Simulation summary

r²SCAN run on a-InGaZnO4 at a low density of 4.75 g/cm³, In atom (neighbours O at 2.07, 2.10, 2.11, 2.23, 2.41 and 2.54 Å; nearest metal In at 3.13 Å; 5.54 Å from the defect) at an O vacancy holding one H (charge 0; as H on metal; the missing O was bonded to 3 In; nearest metals In at 2.3 Å, In at 2.3 Å, In at 3.0 Å, Zn at 3.2 Å and Ga at 3.2 Å) (remark: not checked against measurements; a learned potential made the glass; this method's Ga and In couplings were 30 to 70% too small in two measured radicals; the isotropic part lacks core polarization; this form is never the stable one in HSE06) finished: isotropic ¹¹⁵In hyperfine coupling = 83.8 MHz, principal ¹¹⁵In hyperfine value (smallest in size) = 82.8 MHz, principal ¹¹⁵In hyperfine value (middle in size) = 83.8 MHz, principal ¹¹⁵In hyperfine value (largest in size) = 84.9 MHz
HSE06 on r²SCAN geometries run on amorphous In-Ga-Zn oxide (In:Ga:Zn = 1:1:2), In atom (neighbours O at 2.07, 2.12, 2.12, 2.18 and 2.18 Å; nearest metal Zn at 2.91 Å; 4.66 Å from the defect) at an O vacancy with one H 3.4 Å away (charge 0; as H on metal; the missing O was bonded to 1 Ga and 3 Zn; the metals nearest to the vacant site are Zn at 1.8 Å, Ga at 1.8 Å, Zn at 2.9 Å, Zn at 3.4 Å and Zn at 3.4 Å) (remark: not checked against measurements; a learned potential made the glass; this method's Ga and In couplings were 30 to 70% too small in two measured radicals; the isotropic part lacks core polarization; this form is never the stable one in HSE06) finished: isotropic ¹¹⁵In hyperfine coupling = 41.2 MHz, principal ¹¹⁵In hyperfine value (smallest in size) = 38.5 MHz, principal ¹¹⁵In hyperfine value (middle in size) = 39.0 MHz, principal ¹¹⁵In hyperfine value (largest in size) = 46.1 MHz